Crystal	Space group	System	Method	Seebeck coefficient without doping at 600 K, with scattering in proportion to the density of states [μV/K]
Cu2ZnSiTe4	I-4	temperature: 600	scattering in proportion to the density of states in r²SCAN with spin-orbit coupling	-198